[hybrid DFT (HSE06)] K2NiF4-type calcium orthosilicate, uniaxially strained by +0.8% along [110]: calculated electronic band gap = 6.18 eV
[SCAN0] H4NF (space group P-43m), +4.5% shear strain between [110] and [001]: calculated electronic band gap = 10.12 eV
[DSH] NaK2I3 (space group P-3m1): calculated electronic band gap = 6.40 eV
[hybrid DFT (HSE06)] ZrNi2Si2 (space group I4/mmm), uniaxially strained by +1.5% along [001]: calculated electronic band gap = 0.00 eV
[hybrid DFT (HSE06)] wurtzite cadmium(II) selenide (space group P6_3mc): calculated electronic band gap = 1.57 eV [lab value: band gap = 1.73 eV (wurtzite, at Γ)]
[hybrid DFT (HSE06)] BaSrMg4 (space group F-43m): calculated electronic band gap = 0.00 eV
[HSE12] VFeF6 (space group R-3), (0001)-plane biaxial strain: -2% (remark: doubtful): calculated electronic band gap = 3.54 eV
[DFT-PBEsol] MnFe3 (space group Pm-3n) (remark: doubtful): calculated electronic band gap = 0.00 eV
[hybrid DFT (HSE06)] ZnCdTe2 (space group Cm): calculated electronic band gap = 1.74 eV
[Hartree-Fock] Ca2In2S5 (space group P-3m1), +1.6% (0001) biaxial strain, out-of-plane dimension fixed: calculated electronic band gap = 7.90 eV
[HISS] IrCu3 (space group Pmm2): calculated electronic band gap = 0.00 eV
[DFT (r2SCAN)] ScRhCuMg (space group F-43m): calculated electronic band gap = 0.00 eV